Computed values

PET-OMat-S (machine-learned potential) predicts that Ag$_{14}$MnAu [P-1, #2] has a S-wave velocity of the polycrystalline material of 1.488 km/s and a Debye temperature (elastic) of 191.9 K. r2SCAN predicts that the (0 0 1) facet of YbNi$_4$As$_2$ [P4$_2$/mnm, #136] (7.4 Å thin film) has an E$_{surf}$ of 1.67 J/m^2. MS1 predicts that tungsten incorporated on the tantalum sublattice (site 1 of 2) in Ta$_2$TiSiC$_4$ [P3m1, #156] (1-in-8 replacement) (remark: doubtful: it includes the strain energy of another functional's geometry) has a ΔE$_{sub}$ of 1.40 eV. r2SCAN gives lead incorporated on the gallium sublattice in TaZn$_2$Ga$_4$ [I4/mmm, #139] (1-in-16 replacement) a mean density of states in a window of roughly ±0.4 eV centred on E$_F$ of 0.361 states/eV per atom.